First-principles data

P21/c monoclinic phase of HfO2 with Lu dopants at 6.25% of cation sites and charge-neutralizing O vacancies at 1.56% of sites, lattice-matched to the polar phase's (111) plane under -2% biaxial strain, own minimum-energy orientation, cation disorder from a single Hf30Lu2O63 SQS by r2SCAN+rVV10 (remark: the monoclinic phase is strongly distorted) -> theoretical density 10.161 g/cc, effective polar vibrational mode frequency 301 cm^-1
the aqueous cleavage of the Si-N bond of SiF3-N(SiH3)2 (a cluster model of silicon nitride) by water, 1 further explicit water, in pure water, associative path by DLPNO-CCSD(T)/CBS//B3LYP-D4 plus ωB97M-V/SMD solvation (remark: this method missed its lab check; the vibrations don't confirm a saddle) -> ΔG‡(TS1) vs. separated reactants (Si–O formation, 25 °C) 31.8 kJ mol⁻¹
amorphous oxide with a metal composition of In:Ga:Zn = 3:2:1, O atom (bonded to 2 In and 1 Ga; 2.71 Å from the defect) at an O vacancy (charge +2; the missing O was bonded to 4 In; nearest metals In at 2.4 Å, In at 2.4 Å, In at 2.6 Å, In at 2.7 Å and Ga at 3.3 Å) by HSE06 on r2SCAN geometries (remark: such values missed their lab check; a learned potential made the glass; includes a lasting rearrangement of the glass) -> C_Q(¹⁷O) 5.87 MHz
tetragonal (P42/nmc) Hf0.5Zr0.5O2 with Sc on 3.12% of the cation sites and H on 1.56% of the anion sites, stress-free, one quasi-random Zr16Hf15ScO63H cell by DFT-r2SCAN (remark: the same calculation in r2SCAN+rVV10 missed its lab check; functionals disagree widely) -> mean strain-clamped static permittivity, electronic plus ionic 73.4, minimum principal static dielectric constant (clamped, constant strain) 17.9, intermediate principal value of the clamped static dielectric tensor 93.8, largest eigenvalue of the static dielectric tensor at fixed strain 108.6
amorphous oxide with a metal composition of In:Ga:Zn = 1:2:1, O atom (bonded to 2 In and 1 Zn; to 3 In and 1 Zn without the defect; 2.49 Å from the defect) at an O vacancy (charge +2; the missing O was bonded to 1 In, 2 Ga and 1 Zn; nearest metals In at 2.2 Å, Ga at 2.3 Å, Ga at 2.3 Å, Zn at 2.4 Å and Ga at 3.2 Å) by DFT-r2SCAN (remark: such values missed their lab check; a learned potential made the glass; includes a lasting rearrangement of the glass) -> C_Q(¹⁷O) 4.22 MHz, quadrupolar asymmetry 0.48
(Si,Ce)-codoped HfO2 in the non-polar Pbcn phase, with Si on 6.25% and Ce on 6.25% of cation sites, σ = 0, single SQS configuration, Hf28Si2Ce2O64 by r2SCAN+rVV10 -> ECN of O 2.7, average bond length of O 2.050 Å
wurtzite AlN (space group P63mc), Al-site Zr adjacent to a N interstitial, charge 0, atom: Al with 5 N at 1.90 to 1.93 Å, 1.9 Å from the defect by r2SCAN ΔSCF (remark: such values missed their lab check, which had only other elements) -> Al 2p core-level shift relative to the perfect crystal -0.18 eV, initial-state term of ΔEB(Al 2p) (defective minus perfect crystal) -0.13 eV, screening contribution to the Al 2p binding-energy shift with respect to the pristine crystal -0.05 eV
initially bare monoclinic WO3(001), after adsorbing 5.5 HCl per nm², removal of one surface atom as H2O(g), 1.08 nm² cell by HSE06//r2SCAN+rVV10 (remark: not checked against measurements; an upper bound) -> lowest removal energy found among the sites, with any ligands supplied by the surface 0.81 eV
amorphous oxide with a metal composition of In:Ga:Zn = 1:1:2, O atom (neighbours Ga at 1.87 Å (which has 4 O), Zn at 1.94 Å (3 O), Zn at 2.11 Å (4 O), In at 2.26 Å (5 O); 2.51 Å from the defect) at an O vacancy with one H 2.1 Å away (charge 0; as H on metal; the missing O was bonded to 1 In, 1 Ga and 2 Zn; the metals nearest to the vacant site are Zn at 1.6 Å, Zn at 1.9 Å, In at 2.2 Å, Ga at 3.0 Å and Ga at 3.5 Å) by LAK on r2SCAN geometries (remark: not checked against measurements; a learned potential made the glass; it may ionize in a larger cell; this form is never the stable one in HSE06) -> one-third of the trace of the ¹⁷O hyperfine tensor -28.2 MHz, smallest-magnitude principal value of the ¹⁷O hyperfine tensor -22.7 MHz, intermediate-magnitude principal component of the oxygen-17 hyperfine interaction -22.9 MHz, ¹⁷O hyperfine coupling Azz (largest-magnitude principal value) -38.9 MHz
polar orthorhombic (Pca21) Hf0.5Zr0.5O2, (101) film at -2% biaxial strain, one quasi-random Hf16Zr16O64 cell, uniform polarization reversal with oxygen crossing the cation planes, through Pbcm by r2SCAN+rVV10 -> volume per cation site (TS) 32.18 Å3, calculated Eg (at the transition state) 4.7 eV
the gas-phase dissociative electron attachment e⁻ + Co(EtCp)(OH) → Co(EtCp) + OH⁻ by PBE0-D3(BJ)//ωB97X-D3(BJ) (remark: not checked against measurements) -> thermodynamic threshold (T = 0 K) 2.63 eV
CuAl2 (space group I4/mcm), interstitial O next to a vacancy of Al by RPBE (remark: not checked against measurements) -> ΔEf relative to the most stable O site (Cu-rich limit set by E_f = 0 for a native defect) 0.67 eV, ΔEf relative to the most stable O site (Al-rich limit set by E_f = 0 for a native defect) 1.05 eV, formation energy above that of the most favorable O site, for chemical potentials at the middle of their allowed range 0.86 eV
gas-phase dissociation MgCp(iPr) → Mg(iPr) + Cp by CCSD(T)//ωB97X-D3(BJ) (remark: not checked against measurements) -> dissociation energy at 0 K 3.68 eV
an O vacancy near the interface of amorphous ZrO2 on amorphous Al2O3, 0.6 Å into the amorphous ZrO2 from interface 1, total charge 0, reaction: the O vacancy + H2 → 2 H on its cations by r2SCAN+rVV10 (remark: one path at one site in one model; the H2 is bound to the site; an end point may not be fully relaxed; the start is hardly a minimum; not checked against measurements) -> reaction energy -1.10 eV
baddeleyite-type HfO2, Hf-site Si adjacent to Li in an interstitial position, charge 0, spin 1/2, about C1 symmetry, nucleus: O with 1 Si at 1.64 Å and 2 Hf at 2.10 to 2.18 Å, 1.64 Å from the atom with the most spin by r2SCAN on HSE06 geometries (remark: this charge is never the stable one) -> electric quadrupole interaction constant eQV_zz/h of O-17 -2.70 MHz, spin density integrated over the atom's Voronoi cell 0.053 electrons
the reaction cyclo[C(CHC)CCHCHCH]* → cyclo[CCCHCHCH]* + CHC* on Al-terminated Ni2Al3(10-11) by rev-vdW-DF2 -> length of the breaking C-C bond at the TS 1.98 Å, rigid-slab imaginary frequency at the first-order saddle point, given as a positive number 351 cm^-1, net Bader charge of the adsorbate at the transition state -4.46 e, ZPVE correction to the forward barrier height -0.09 eV
TiN(111) with a complete NH monolayer at the would-be N positions, surface Ti atom (bonded to 3 N, and to O of the adsorbate; 0.7 Å above the adsorbate-free surface's top heavy atom) beside adsorbed atomic O, adsorbed at an areal density of 1.08/nm² by RPBE ΔSCF on r2SCAN+rVV10 geometries (remark: its lab check passed, but had no case like this; an idealized termination; its calibration, in a metal, may not carry over; a bond of the surface opens) -> BE(Ti 2p3/2) relative to the Fermi edge with single-line experimental calibration 455.06 eV
amorphous oxide of In and Zn in the atomic ratio 2:1, O atom (neighbours In at 2.10 Å (which has 3 O), In at 2.10 Å (5 O), In at 2.24 Å (6 O); 2.3 Å from the defect) at an O vacancy (charge 0; the missing O was bonded to 4 In; nearest metals In at 1.4 Å, In at 2.0 Å, In at 2.4 Å, In at 2.8 Å and Zn at 3.7 Å) by DFT-r2SCAN (remark: not checked against measurements; a learned potential made the glass; with the core hole its sign may differ) -> initial-state O 1s core-level binding energy shift relative to the O average in the defect-free film 0.00 eV, change in the atom's initial-state O 1s binding energy on introducing the defect 0.48 eV
HF-induced splitting of Ti(OH)3-OTi(OH)3 (TiO2 model cluster) at its Ti–O bond under aqueous conditions, 3 extra explicit H2O, [etchant] = 1 M, incoming ligand coordinates to the metal first by ωB97M-V/C-PCM//B3LYP-D4 (remark: this method missed its lab check; the change with temperature is unreliable; the metal has fewer neighbors than in many solids, so may react far more easily than its film; the metal may hold too few waters; ωB97M-V's barriers on metals are below measured ones; forms with a further bridge, which can be much lower, were left out) -> base-10 logarithm of the per-bond Eyring rate in s⁻¹ at 80 °C and an etchant concentration of 1 mol L⁻¹ 4.7
clean hexagonal La2O3(0001), Si atom (bonded to 2 C and 2 N, and to O of the surface) of intact adsorbed SiMe2(NMe2)2, adsorbed at an areal density of 0.83/nm² by PBEsol ΔSCF on r2SCAN+rVV10 geometries (remark: not checked against measurements; a little less sure, as it converged slowly) -> Si 2p3/2 core-electron binding energy shift (ΔCEBE) relative to Si attached to 2 N and 2 C in gaseous (Me2N)2SiMe2 -0.95 eV
beta-Si3N4, Si-site Os, charge -1, spin 1/2, about Cs symmetry, nucleus: Si with 4 N at 1.67 to 1.73 Å, 3.15 Å from the atom with the most spin by r2SCAN on HSE06 geometries -> spin density integrated over the atom's Voronoi cell 0.006 electrons
ZnInGaO4 (space group R3m), O-site As, ordered crystal model, O site in a 1 Ga/3 Zn coordination shell, defect charge q = -1, N_def = 1×10^20 cm^-3, phonon-electron scattering omitted by HSE06 (partly with r2SCAN force constants) + T-matrix and Boltzmann transport (remark: the same calculation in r2SCAN missed its lab check on dopants that give free carriers; the defect's scattering is probably a little low; the change in the bonds probably reaches beyond the atoms calculated; the real, disordered material conducts heat much less well) -> mean phonon-defect scattering rate τ⁻¹ at a frequency of 0.5 THz 0.037 ns⁻¹, mean phonon-defect scattering rate τ⁻¹ at a frequency of 1 THz 0.85 ns⁻¹, mean phonon-defect scattering rate τ⁻¹ at a frequency of 1.5 THz 11 ns⁻¹, mean phonon-defect scattering rate τ⁻¹ at a frequency of 2 THz 150 ns⁻¹, mean phonon-defect scattering rate τ⁻¹ at a frequency of 3 THz 75 ns⁻¹, mean phonon-defect scattering rate τ⁻¹ at a frequency of 4 THz 96 ns⁻¹
Langmuir–Hinshelwood step WCl5* + AlH3Cl* → WHCl5* + AlH2Cl* on W(110) by harmonic transition-state theory on optB88-vdW//rev-vdW-DF2 (remark: the same calculation in rev-vdW-DF2 missed its lab check on barriers; the path's real top is probably higher; only an estimate, as no saddle converged) -> base-10 logarithm of the per-site forward rate constant in s⁻¹ at 200 °C and unit coverages 1.3, base-10 logarithm of the per-site forward rate constant in s⁻¹ at 300 °C and unit coverages 3.4, base-10 logarithm of the per-site forward rate constant in s⁻¹ at 400 °C and unit coverages 4.9
h-BN (space group P63/mmc), B-site Be adjacent to B-site Si, at the measured lattice, charge -1, spin 1/2, about C1 symmetry, nucleus: N with 2 B at 1.42 to 1.43 Å and 1 Si at 1.70 Å, 1.7 Å from the atom with the most spin by DD-PBE0 on HSE06 geometries (remark: this charge is never the stable one) -> a_iso(¹⁴N) 20.6 MHz, ¹⁴N dipolar HFCC A_dip (A∥ = A_iso + 2A_dip) 2.67 MHz, e²Qq/h (¹⁴N) -1.10 MHz, spin density integrated over the atom's Voronoi cell 0.052 electrons